Computed values

| compound | space group | case | method | result | observed |
|---|---|---|---|---|---|
| sodium cobalt tantalum oxide (NaCoTaO₄) | P1 | - | r2SCAN+U | maximum local moment m_max 2.56 Bohr magnetons; μ0M 0.00 T; energy of the lowest non-ferromagnetic order relative to the ferromagnetic state -1.5 meV per magnetic atom | - |
| K3Ag3P2 | R-3m | - | AFQMC on cohesion (against r2SCAN+rVV10) | auxiliary-field quantum Monte Carlo correction to the cohesive energy -0.19 eV/atom | - |
| vanadium chromium germanide (VCrGe₂) | Fm3̄m | - | r2SCAN | density ρ 6.73 g/cm³; energy relative to competing phases 158 meV per atom; cohesive energy 3.99 eV/atom; total density of states (TDOS) at EF 0.41 per eV per atom | - |
| NiGaAl intermetallic | F4̄3m | - | r2SCAN | mean atomic volume 15 Å³ per atom | - |
| copper selenide (Cu₂Se₃) | Pmn2₁ | - | r2SCAN+rVV10 | magnetization M 0.0 Bohr magnetons per atom | - |
| HfTi2O5 | C2/m | - | r2SCAN+U | magnetization M 0.0 Bohr magnetons per atom | - |
| Cu₂PSe₄F | C2/m | - | r2SCAN+rVV10 | calculated energy gap 0.0 eV | - |
| Cu₁₁O₈(AsO₄)₂ | P1̄ | - | r2SCAN | elastic shear modulus 36 GPa; Young modulus 99 GPa | - |
| sodium zinc oxide (Na₂Zn₂O₃) | P4₁2₁2 | (100) facet | r2SCAN | surface energy γ 0.7 J m⁻² | - |
| ordered W₀.₈Mo₀.₂(231) | I4/m | - | r2SCAN | work function φ 4.3 eV | - |
| CaRuSb₂Te₆ | Pmc2₁ | - | r2SCAN+rVV10 | mean atomic volume 30 Å³ per atom | - |
| molybdenum selenide (MoSe) | C2/m | - | r2SCAN | calculated energy gap 0.0 eV | - |
| yttrium ruthenium oxide (Y₂RuO₅) | C2/m | - | r2SCAN | ΔEf -2.9 eV/atom | - |
| VCr₃Al₂ intermetallic | P4mm | - | r2SCAN | compression modulus 113 GPa | - |
| barium scandium indium nitride (Ba₃ScInN₄) | P1̄ | - | r2SCAN | magnetization M 0.0 Bohr magnetons per atom | - |
| B3P3N8 | Cc | no spin | HSE06 | calculated direct band gap 5.09 eV; density ρ 3.44 g/cm³ | - |
| Mg₁₇In₁₀O₂₈(O₂)₄ | Cm | - | r2SCAN | mean atomic volume 11 Å³ per atom | - |
| Co2ZnSi | Fm-3m | - | r2SCAN | elastic shear modulus 100 GPa; Young modulus 260 GPa | - |
| CaLa₃Mg₅ intermetallic | P4/nmm | - | r2SCAN | ΔEf -0.1 eV/atom | - |
| ZnNiGeO₄ | Imma | - | r2SCAN+U | mean atomic volume 10 Å³ per atom | - |
| potassium chromium hydride (K₃CrH₇) | Fmm2 | - | r2SCAN | density ρ 1.94 g/cm³; energy relative to competing phases 29 meV per atom; cohesive energy 2.28 eV/atom | - |
| NaAuNb₄Br₄F₂₄ | P1̄ | - | rev-vdW-DF2 | ΔEf -2.5 eV/atom | - |
| aluminum tin arsenide (Al₂SnAs₂) | Amm2 | - | r2SCAN+rVV10 | magnetization M 0.0 Bohr magnetons per atom | - |
| CsClO₄ | P4/n | - | r2SCAN | density ρ 3.53 g/cm³; cohesive energy 2.96 eV/atom | CsClO4 (Pnma): density 3.327 g/cm³ (298 K) |
| YAg3PdO4 | Pnma | - | HSE06 | mean atomic volume 15 Å³ per atom | - |
| LiSrCuSnSe₄ | I4̄ | - | DD-r2SCANH with spin-orbit coupling | excess of the smallest direct bandgap over the fundamental bandgap at the DD-r2SCANH level 0.02 eV | - |
| perovskite RbMnF₃ | - | - | r2SCAN+U | density ρ 4.29 g/cm³; energy relative to competing phases -26 meV per atom | density 4.317 g/cm³ (cubic perovskite, 300 K, X-ray density) |
| ScMg3TiSb4 | P63/mmc | - | r2SCAN+rVV10 | magnetization M 0.0 Bohr magnetons per atom | - |
| BaMnPd₆ intermetallic | Fm3̄m | - | r2SCAN | maximum local moment m_max 4.40 Bohr magnetons; μ0M 0.00 T; modulus of the electron spin polarization P(EF) 0.00 %; energy of the lowest non-ferromagnetic order relative to the ferromagnetic state -35 meV per magnetic atom | - |
| Y2GeTe4 | Cm | - | r2SCAN+rVV10 | magnetization M 0.0 Bohr magnetons per atom | - |
| silver sulfide (Ag₅S₃) | P2₁/m | spin-restricted | r2SCAN+rVV10 | density ρ 5.98 g/cm³; cohesive energy 3.15 eV/atom | - |
| manganese tin oxide (MnSnO₄) | I4₁md | (310) facet | r2SCAN+U | surface energy γ 1.3 J m⁻² | - |